r2SCAN+rVV10//rev-vdW-DF2 run on CH3CH2OH adsorbed on Rh(111) precovered with 6.0 Cl per nm², 1.01 nm² cell (remark: the same calculation in rev-vdW-DF2 missed its lab check on clean surfaces; the slab's lower magnetic state isn't used) finished: adsorption energy (negative if bound) = -1.05 eV, change in adsorption energy from the clean surface (positive if weaker) = -0.11 eV
r2SCAN+rVV10 run on W(110) (clean surface), reaction MoF6 → MoF5* + F* at a full inhibitor layer of acetic acid (bound by AcOH → C2H3O2* + ½ H2; 7.4 per nm²), 1.48 nm² cell (remark: not checked against measurements; a higher saddle may lie on the way; the adsorbed precursor is ionized, so this holds only at about one per cell; the inhibitors move aside, over an unknown barrier) finished: activation barrier (from the adsorbed state) = 3.61 eV
r2SCAN+rVV10 run on SiMe3(NHSiMe3) adsorbed on fluorinated monoclinic HfO2(001), with 7.6 bridging F per nm², coverage 0.95 per nm², intact (remark: one of several forms of this termination; the surface is metastable, as it has a lower form) finished: deformation energy of the surface = 0.19 eV, deformation energy of the adsorbate = 0.16 eV, interaction energy of the deformed adsorbate and surface = -1.42 eV, nonlocal dispersion term of the adsorption energy = -0.61 eV
r2SCAN run on θ-CuAl2 with P substituted on Cu sites at the (101)[010] symmetric tilt grain boundary, most stable site, one solute atom per 0.92 nm² (remark: a lower structure of the clean boundary exists) finished: shortest P-Al distance from the solute = 2.33 Å, shortest P-Cu distance from the solute = 2.63 Å, Bader charge of the P solute = -2.34 e, Voronoi volume of the P solute = 15.3 Å³
ωB97X-D3(BJ) run on the transition state of the gas-phase reaction SiCl(CH3)3 + C6H5OH → Si(CH3)3(OC6H5) + HCl, singlet path; second reactant: a molecular model of a phenolic hydroxyl; surface modeled: an oxidised carbon mask, or a resist finished: Si-Cl distance (breaking bond) = 2.43 Å, Si-Cl Mayer bond order (breaking bond) = 0.65, H-O distance (breaking bond) = 0.99 Å, H-O Mayer bond order (breaking bond) = 0.82, Si-O distance (forming bond) = 2.08 Å, Si-O Mayer bond order (forming bond) = 0.46
rev-vdW-DF2//r2SCAN+rVV10 run on amorphous SiO2 with 4.1 OH per nm², (benzene)(1,3-cyclohexadiene)ruthenium adsorbed on a full inhibitor layer of bis(dimethylamino)dimethylsilane (bound by SiMe2(NMe2)2 + H* → SiC4H12N* + C2H7N; 2.1 per nm²), 1.45 nm² cell (remark: not checked against measurements; one patch of a glass that a learned potential made; the slab has a lower form) finished: molecular adsorption energy (negative if bound) = -0.69 eV
rev-vdW-DF2 run on dissociation step Si2Cl6(ad) → 2 SiCl3(ad) on the TiSi(210) slab terminated by Si atoms (lattice constants b < c < a) (remark: not checked against measurements) finished: reaction energy (each species adsorbed separately) = -2.28 eV
PBEsol run on Pca2₁ Hf0.5Zr0.5O2 with Ga on 3.12% and Ta on 3.12% of the cation sites, stress-free, one quasi-random Hf15Zr15GaTaO64 cell, lowest unconstrained path found for polarization reversal in 32 formula units (remark: not checked against measurements) finished: switching barrier = 38.8 meV per formula unit
binary-encounter-Bethe (BEB) theory on Hartree-Fock orbitals with an ωB97M-V threshold run on gaseous RhCp(NH3), name: ammine(cyclopentadienyl)rhodium (remark: not checked against measurements; Hartree-Fock's electronic state may differ from DFT's) finished: electron-impact ionization rate coefficient (Maxwellian electrons, kT = 2 eV) = 2.1e-15 m³/s, electron-impact ionization rate coefficient (Maxwellian electrons, kT = 3 eV) = 1e-14 m³/s, electron-impact ionization rate coefficient (Maxwellian electrons, kT = 5 eV) = 4.3e-14 m³/s, electron-impact ionization rate coefficient (Maxwellian electrons, kT = 10 eV) = 1.7e-13 m³/s
LAK on r2SCAN geometries run on amorphous In-Ga-Zn oxide (In:Ga:Zn = 2:1:2), Zn atom (neighbours O at 1.91, 1.93 and 1.95 Å; nearest metal Zn at 2.88 Å; 2.29 Å from the defect) at an O vacancy (charge +1; the missing O was bonded to 2 In and 1 Zn; nearest metals In at 2.0 Å, In at 2.1 Å, Zn at 2.3 Å, Zn at 2.9 Å and Ga at 3.6 Å) (remark: a learned potential made the glass; it may ionize in a larger cell; this form is never the stable one in HSE06) finished: net s spin on the atom (in its PAW sphere) = 0.007 electrons, net p spin on the atom (in its PAW sphere) = 0.009 electrons, net d spin on the atom (in its PAW sphere) = 0.010 electrons
rev-vdW-DF2 run on F* on Ni/Si-terminated NiSi(111), axes b < a < c, the most weakly bound atom of an adsorbed layer of 10.4 F atoms/nm² (8 per cell), with the others left on the surface, most stable site (remark: metastable, as a structure with a displaced host atom lies lower) finished: height of F above the clean surface's top atoms = 1.47 Å, distance from F to the nearest Si = 1.64 Å, distance from F to the nearest other F of the layer = 2.71 Å, Bader charge of F = -0.81 e
r2SCAN run on aluminum nitride in P63mc, wurtzite structure, in shear on (11-22) along [11-2-3], other stresses relaxed finished: volume change (at 1.4% shear strain) = -0.1 %, volume change (at 3.5% shear strain) = -0.2 %, volume change (at 7% shear strain) = -0.4 %, volume change (at 10.5% shear strain) = -0.9 %, volume change (at 12.2% shear strain) = -1.3 %, volume change (at 14% shear strain) = -1.7 %
ωB97M-V//ωB97X-D3(BJ) run on gaseous Ir(iPr-amd), name: (N,N'-diisopropylacetamidinato)iridium finished: Ir 5d share of the orbital emptied by vertical ionization = 79 %, N 2p share of the orbital emptied by vertical ionization = 18 %, root-mean-square radius of the orbital emptied by vertical ionization = 1.4 Å
rev-vdW-DF2 run on titanium cluster (n = 6) on a graphene support, lowest form found, unreacted with the surface (remark: the same calculation in r2SCAN+rVV10 missed its lab check) finished: binding energy per atom against isolated adatoms (positive if bound) = 1.78 eV, energy to detach one atom as an isolated adatom = 2.35 eV, energy per atom relative to the bulk metal = 1.83 eV, binding energy per atom against free atoms (positive if bound) = 3.56 eV, energy to split into adsorbed clusters of 4 and 2 atoms = 2.54 eV, energy to split into adsorbed clusters of 3 and 3 atoms = 2.47 eV
dielectric-dependent range-separated hybrid r2SCAN run on free-standing 2H-WSe2 monolayer containing Cr_W beside V_Se finished: highest stable charge = 1 e, lowest stable charge = -1 e
ωB97M-V//ωB97X-D3(BJ) run on the gas-phase dissociative electron attachment e⁻ + OsMe3 → OsMe2 + CH3⁻ (remark: not checked against measurements) finished: thermochemical threshold energy at 0 K = 2.54 eV
r2SCAN run on CuZn in Pm-3m, 1/2[11-1](112) slip finished: slip vector length = 2.528 Å
CCSD(T)//PBE0-D3(BJ) run on gas-phase reaction AlEt3(AsH3) → AlEt3 + AsH3 finished: bond dissociation enthalpy at 298 K = 36.6 kJ/mol
ωB97M-V/SMD//B3LYP-D4 run on F⁻-induced Si–Ge bond scission in the SiGe model cluster Si(GeH3)2(OH)-GeH3 in water, 3 further explicit waters, etchant at 1 mol/L, associative path (remark: this method missed its lab check; ωB97M-V's barriers for Ge and SiGe are far above those from measured etch rates) finished: Gibbs energy barrier at 25 °C (largest rise from the reactants or any minimum reached first) = 43.9 kJ/mol, log10 of the Eyring rate per bond in s⁻¹ (25 °C, 1 mol/L of etchant) = 5.1, log10 of the second-order Eyring rate constant per bond in L mol⁻¹ s⁻¹ (25 °C, dilute limit) = 5.1
ωB97M-V//ωB97X-D3(BJ) run on gas-phase ion-pair formation e⁻ + AlMeI → AlMe⁺ + I⁻ + e⁻ (remark: not checked against measurements) finished: thermochemical threshold energy at 0 K = 6.78 eV
r2SCAN with semicore states run on amorphous 2:2:1 indium-gallium-zinc oxide, O atom (bonded to 2 In, 1 Ga and 1 Zn at 1.85 to 2.42 Å), defect-free, quenched sample 7 (remark: such values missed their lab check; a learned potential made the glass; the sign means little, as η is near 1) finished: quadrupole coupling C_Q of ¹⁷O = 2.36 MHz
scalar-relativistic ωB97M-V run on an isolated pair of neutral S and Hf atoms, lowest electronic state found, head-on collision, by centre-of-mass energy (remark: not checked against measurements) finished: distance of closest approach (at 1000 eV) = 0.575 Å, distance of closest approach (at 3000 eV) = 0.4065 Å
r2SCAN-D4//ωB97X-D3(BJ) run on gaseous ZrOI, name: iodooxozirconium (remark: not checked against measurements) finished: vertical ionization energy = 7.10 eV, adiabatic ionization energy = 7.08 eV, adiabatic electron affinity = 1.54 eV
r2SCAN + T-matrix and Boltzmann transport run on c-boron arsenide, germanium dopant on a boron site, charge +1, no free-carrier scattering, 1e20 defects/cm³, 300 K, relaxation-time approximation (remark: this method missed its lab check on dopants that give free carriers) finished: phonon frequency (below which 50% of the heat is carried) = 4.8 THz, phonon mean free path (below which 50% of the heat is carried) = 250 nm
rev-vdW-DF2 run on the reaction cyclo[CH2CH2CH2CH2CH2CH2CH2CH2]* → cyclo[CH2CH2CH2CH2CH2CH2CH2CH]* + H* on Ir(111) finished: C-H distance in the transition state (breaking bond) = 1.60 Å, magnitude of the transition state's imaginary frequency (rigid slab) = 761 cm-1, net Bader charge on the adsorbate in the transition state = 0.12 e, zero-point correction to the forward barrier = -0.14 eV
DD-RSH-CAM run on ScAl7N8 in Cm, beryllium dopant on a scandium site, an ordered alloy (remark: a lower state may be missing; the carriers may be the host's own; a charge may not be stable; this method missed its lab check) finished: transition level above valence band (+1/0) = 0.26 eV, transition level below conduction band (+1/0) = 5.76 eV
harmonic transition-state theory on RPBE//rev-vdW-DF2 run on SiN(C(CH3)(NCH3))(CH3)_ad → Me-amd_ad + Si_ad at the ruthenium (10-15) surface, Me-amd: N,N'-dimethylacetamidinate finished: log10 of the forward rate constant in s⁻¹ (200 °C) = 6.3, log10 of the forward rate constant in s⁻¹ (300 °C) = 7.4, log10 of the forward rate constant in s⁻¹ (400 °C) = 8.2, log10 of the backward rate constant in s⁻¹ (300 °C, per site at unit coverages) = 5.2
CCSD(T)//ωB97X-D3(BJ) run on gas-phase dissociative ionization e⁻ + Mg(NMe2)(OH) → Mg(OH)⁺ + NMe2 + 2 e⁻ (remark: not checked against measurements) finished: thermochemical threshold energy at 0 K = 10.33 eV
r2SCAN + Boltzmann transport with a constant mean free path run on RbAu5 in P6/mmm, r2SCAN structure (remark: this method missed its lab check; a component's sign depends on the scattering that is assumed) finished: ordinary weak-field Hall coefficient at 295 K (negative if electron-like) (field along a) = -1.10 ×10⁻¹⁰ m³/C, ordinary weak-field Hall coefficient at 295 K (negative if electron-like) (field along c) = -2.92 ×10⁻¹⁰ m³/C, ordinary weak-field Hall coefficient at 295 K (negative if electron-like) (averaged over directions) = -1.71 ×10⁻¹⁰ m³/C
PBE0-D3(BJ)/SMD//B3LYP-D4 run on H3PO4-assisted Si(NH2)2(OH)-N(SiH3)2 + H2O reaction (aqueous Si–N cleavage, silicon nitride cluster model), 3 further explicit waters, etchant at 1 mol/L, associative path (remark: this method missed its lab check; in ωB97M-V/SMD it lies below a neighboring minimum, so is no barrier from that side) finished: Gibbs energy of the fourth transition state relative to the separated reactants (H transfer, 25 °C) = -58.7 kJ/mol, Gibbs energy of the seventh transition state relative to the separated reactants (H transfer, 25 °C) = -9.2 kJ/mol
r2SCAN run on HfO2 (polar orthorhombic Pca2₁) doped with La on 12.5% of the cation sublattice and charge-balanced by vacancies on 3.12% of O sites, (111) film at 0% biaxial strain, one quasi-random Hf28La4O62 cell (remark: not checked against measurements) finished: mean static permittivity (at fixed strain) = 24.5, static permittivity normal to the film (at fixed strain) = 23.8, mean optical permittivity = 4.64, static permittivity along the long axis a (at fixed strain) = 23.2, static permittivity along b (at fixed strain) = 24.6, static permittivity along the polar axis c (at fixed strain) = 25.8
DLPNO-CCSD(T)/CBS//B3LYP-D4 plus ωB97M-V/SMD solvation run on Si-O bond breaking by HF(aq) in SiO2 modeled as a Si(OSiH3)2(OH)-OH cluster, 3 further explicit waters, etchant at 1 mol/L, associative path (remark: this method missed its lab check) finished: Gibbs energy of the reactant complex relative to the separated reactants (25 °C) = 26.1 kJ/mol, Gibbs energy of the first transition state relative to the separated reactants (Si-F forms and H transfer, 25 °C) = 68.2 kJ/mol, Gibbs energy of the first intermediate relative to the separated reactants (adduct, 25 °C) = 52.0 kJ/mol, Gibbs energy of the second transition state relative to the separated reactants (2 H transfers, 25 °C) = 67.7 kJ/mol, Gibbs energy of the second intermediate relative to the separated reactants (adduct, 25 °C) = 26.2 kJ/mol, Gibbs energy of the third transition state relative to the separated reactants (Si-O breaks, 25 °C) = 37.5 kJ/mol